Computed values

Experimentally, SiO2 (amorphous) has an electron mass of 0.5 m_e (film, tunnelling effective mass, thermally grown thin oxide, Fowler-Nordheim tunnelling). When hexagonal silicon dioxide (SiO₂) [P6₂22] is calculated with LDA, the mean electron mass is 0.53 m_e.
When Y3ScO6 [P3m1] is calculated with PBEsol, the mean electron mass is 1.19 m_e.